ZrTi2Ru3 (space group P4/mmm) by r²SCAN → average Zr Bader charge 1.51 e, average Ti Bader charge 1.45 e, average Ru Bader charge -1.47 e
C₁₆H₁₀ (space group #14) by r2SCAN+rVV10 → average C Bader charge -0.04 e, average H Bader charge 0.06 e
Ce4Fe3B6 (space group R-3m) by r²SCAN → average Ce Bader charge 0.99 e, average Fe Bader charge -0.27 e, average B Bader charge -0.52 e
BaMg₂Pt₃ (space group #191) by r²SCAN → average Ba Bader charge 1.25 e, average Mg Bader charge 1.56 e, average Pt Bader charge -1.45 e
C18H12MnNO7 (space group P-1) by r2SCAN+rVV10 → average N Bader charge -1.30 e, average H Bader charge 0.08 e, average Mn Bader charge 1.15 e, average C Bader charge 0.42 e, average O Bader charge -1.20 e
Ti₅Ir₃ (space group #123) by r²SCAN → average Ti Bader charge 1.09 e, average Ir Bader charge -1.72 e
Sr₂HIO₆ (space group #1) by r²SCAN → average Sr Bader charge 1.67 e, average H Bader charge 0.61 e, average I Bader charge 3.56 e, average O Bader charge -1.25 e
Cs₂BaNpO₅ (space group #71) by r2SCAN+U → average Cs Bader charge 0.83 e, average Ba Bader charge 1.63 e, average Np Bader charge 2.75 e, average O Bader charge -1.21 e